First-principles data

compound; case; functional; remark; result
the reaction AlH(EtCp)* → AlH* + (EtCp)* on Al-terminated RuAl(100); -; r2SCAN+rVV10//rev-vdW-DF2; "the same calculation in rev-vdW-DF2 missed its lab check; DFT didn't follow the whole path"; activation barrier from the adsorbed reactant 0.63 eV
an isolated pair of neutral Te and Lu atoms; lowest electronic state found, classical scattering by the repulsive part of the potential, by centre-of-mass energy; scalar-relativistic LDA; not checked against measurements; "momentum-transfer cross section (at 100 eV) 5.60 Å²; momentum-transfer cross section (at 300 eV) 3.59 Å²; momentum-transfer cross section (at 1000 eV) 2.04 Å²; momentum-transfer cross section (at 3000 eV) 1.15 Å²"
MoCl5(ads) on Mo5Si3(110) with Si termination; -; detailed balance with unit sticking on rev-vdW-DF2; this method missed its lab check on binding energies; "log10 of the desorption rate constant in s⁻¹ (200 °C) -21.5; log10 of the desorption rate constant in s⁻¹ (300 °C) -14.4; log10 of the desorption rate constant in s⁻¹ (400 °C) -9.5"
bare Ru(0001) surface; "bis(ethylcyclopentadienyl)ruthenium adsorbed on a full inhibitor layer of 1-hexyne (bound by BuCCH → C6H9* + ½ H2; 6.3 per nm²), supercell area 1.57 nm², p_gas = 10 Pa"; transition-state theory on r2SCAN+rVV10; "not checked against measurements; with estimated vibrations"; log10 of the equilibrium fractional coverage by the intact molecule, ignoring reactions (250 °C) -9.5
Au vacancy on Au-terminated fluorite AuAl2(100); unreconstructed, termination with the lowest surface energy; GGA-PBEsol; "not checked against measurements; its lowest form is 2 × Au vacancy plus Au on Al's site plus Al adatom; this ideal face wouldn't be stable in equilibrium"; effective formation energy (against the bulk, stoichiometric crystal at 300 °C) -0.21 eV
5-atom molybdenum cluster supported on bare β-Mo2N(001); unreacted adsorbed state; RPBE; the same calculation in r2SCAN+rVV10 missed its lab check; energy of the heaped or upright form less the flat-lying form -0.17 eV
amorphous InGaO_x (In/Ga = 2/1); "O atom (bonded to 3 In; 2.76 Å from the defect) at interstitial H (charge -1; as H on metal; nearest metals In at 1.9 Å, Ga at 2.4 Å, In at 2.6 Å, Ga at 2.9 Å and In at 3.0 Å)"; r²SCAN; "such values missed their lab check; a learned potential made the glass; usually not the lowest form at this charge"; "quadrupole coupling C_Q of ¹⁷O 4.08 MHz; field-gradient asymmetry η 0.77"
CH3C(CH3)CH3* fragmentation step giving CH3CCH3* + CH3* on a TiN(100) slab with an N/Ti mixed termination; -; optB88-vdW//rev-vdW-DF2; not checked against measurements; reaction energy (each species adsorbed separately) 1.31 eV
pristine W(110); "C atom (in C5H16NSi2; bonded to 3 H and Si; one of 5 alike) of reacted SiMe3(NHSiMe3) (split into C5H16NSi2 (on W) and CH3 (on W)), adsorbate coverage of 0.88 per nm²"; r2SCAN on r2SCAN+rVV10 geometries; other products may be lower; "Bader charge of C (ground state) -0.72 e; Bader charge of C (with the core hole, counting its charge) -1.41 e; adsorbate's gain of Bader electrons with the core hole (which overstates the charge transfer) 0.60; range of the initial-state C 1s shifts over the like atoms (highest less lowest) 0.20 eV"
dissociation of adsorbed cyclo[CCCH2CH2CCCH2CH] into cyclo[CCCH2CHCCCHCH2]* and H* on Rh(211); -; rev-vdW-DF2; this method missed its lab check; activation barrier from the adsorbed reactant 0.67 eV
wet-etch step in which HF in water breaks the Si-N bond of the SiBN cluster model Si(NH2)3-NHBH2; plus 3 explicit H2O, etchant conc. 1 M, proceeding associatively; LC-ωPBE-D3(BJ)/SMD//B3LYP-D4; this method missed its lab check; Gibbs energy of the product complex relative to the separated reactants (25 °C) -90.4 kJ/mol
the reaction (Cp)* → cyclo[CCHCHCHCH]* + H* on Si-terminated PtSi(011) (axes b < a < c); -; optB88-vdW//rev-vdW-DF2; not checked against measurements; reaction energy (each species adsorbed separately) -0.17 eV